DFT results

With DFT-PBE, we obtain for ScAgO3 (P63cm) (at 2 GPa) a length of lattice vector a of 6.164 Å, a c-axis length of 11.34 Å, a volumetric mass density of 5.362 g/cm3, a mean nearest-neighbour distance of 2.055 Å, a shortest bond length from Sc to its first coordination sphere of 2.089 Å and a longest Sc bond length in the first coordination shell of 2.386 Å.